DFT-r2SCAN run on GaAs (F-43m), Cr on Ga's site at the Ga core of the perfect 60° dislocation, Burgers vector 1/2⟨110⟩, line along ⟨110⟩, glide plane (111), core structure: glide set, with a 5/7 ring and a single period, one defect per 16.0 Å of line (remark: this method missed its lab check in Si) finished: segregation energy to the dislocation for charge state 0, sign chosen so that positive means attraction = 0.62 eV
dielectric-dependent r2SCAN hybrid on r2SCAN geometries run on carborundum (#216), Si-site Ti impurity at the Lomer edge dislocation with C core, Burgers vector 1/2⟨110⟩, line along ⟨110⟩, glide plane (001), core structure: 5/7 ring, one defect per 12.3 Å of line (remark: the same calculation in r2SCAN missed its lab check in Si; the crystal between the cell's cores is strongly sheared) finished: segregation energy to the dislocation for charge state 0, sign chosen so that positive means attraction = 1.34 eV